DFT results

Crystal; Space group; Case; Theory; Remark; Result
(0001)-oriented 1T-Li₂NiO₂ surface; -; 14.8 Å thick film; HSE06 hybrid DFT; -; electron affinity 0.80 eV
CaZn₁₁; I4₁/amd; V_Zn⁰ (site 3 of 3), calculated in a cell of 24 atoms; r2SCAN meta-GGA; -; "mean outward shift of the defect site's first shell of neighbours -0.051 Å; largest shift of a host atom 0.091 Å"
(110)-oriented OsP₄Ru surface; P2/m; 12.6 Å thick film; HSEsol+SOC; -; calculated band gap 0.00 eV
PdPtZn₄; C2/m; -; PET-MAD-S 1.6 (machine-learned potential); without LO-TO splitting; highest zone-center phonon 207 cm⁻¹
(101̄1)-oriented Cr₆W₇ surface; R3̄m; 4.1 Å thick film; HISS; doubtful: it includes the strain energy of another functional's geometry; surface energy 2.07 J/m²
Sb3AsTe3; C2/m; neutral Te-on-Sb antisite (site 3 of 3), 42-atom cell; rVV10; -; density of states within about 0.4 eV of the Fermi level 0.311 states/eV per atom
Al₂MoNbTi; P1̄; -; PET-OMAD-S (machine-learned potential); -; bulk modulus 142 GPa
(100)-oriented Ag₄Au₅ surface; I4/mmm; 8.6 Å thick film; r2SCAN meta-GGA; -; density of states within about 0.2 eV of the Fermi level 0.286 states/eV per atom
CuGaTa₄; I422; -; r2SCAN-L; -; density of states within about 0.4 eV of the Fermi level 0.702 states/eV per atom
(101̄0)-oriented CuRh₃Ti₂ surface; P3̄m1; 7.4 Å thick film; HSE06 hybrid DFT; doubtful: it includes the strain energy of another functional's geometry; surface energy 2.43 J/m²
Pt₃Ru₂; R3̄m; Pd_Pt (next to 12 Pt), 1 out of 21; DFT (PBEsol); -; substitution energy -0.10 eV
Bi₂LaY; R3̄m; -; HSE06 hybrid DFT; -; density of states within about 0.4 eV of the Fermi level 0.106 states/eV per atom
Sc₃Zr; P4/mmm; -; DFT (PBEsol); without LO-TO splitting; highest zone-center phonon 189 cm⁻¹
Ba₂MgSr; P4/mmm; -; DFT (PBEsol); without LO-TO splitting; highest zone-center phonon 162 cm⁻¹
(001)-oriented CuNi₄Se₈ surface; F4̄3m; 14.8 Å thick film; r2SCAN meta-GGA; -; "mean distance to the nearest neighbour 2.356 Å; distance between the film's outermost nuclei 12.71 Å; shortest distance between two atoms 2.319 Å"
Bi₂Ga₂Sn; I4/mmm; -; HISS; -; calculated band gap 0.00 eV